{"compound": "hydroxylated m-HfO2(-111) surface with terminal OH, bridging OH and H2O coverages of 2.3, 2.3 and 2.3 nm⁻²", "system": "C atom (in C12H33HfN4; bonded to 2 H, N and C; one of 4 alike) of reacted Hf(NEtMe)4 (turned into C12H33HfN4 (with H from the slab, on Hf and O)), coverage 0.76 per nm²", "method": "r2SCAN+rVV10", "remark": "other products may be lower", "C-H bond distance [Å]": 1.10, "C-N bond distance [Å]": 1.47, "bond length d(C-C) [Å]": 1.52, "vertical position with respect to the top non-H surface atom prior to adsorption [Å]": 4.4}